We ran hybrid DFT (HSE06) on a nitrogen–vacancy defect pair (N_O–V_Ga) in beta-Ga2O3 (Ga site: 4-fold O coordination, mean distance 1.84 Å, O site: 3-fold Ga coordination, mean distance 1.87 Å, net moment 1 μB (q = -1) and 0 μB (q = -2), metastable geometry for q = -2) (remark: one charge is never the lowest (negative U)) and found that its (-2/-1) CTL above the VBM is 3.88 eV and its (-2/-1) CTL below the CBM is 0.33 eV.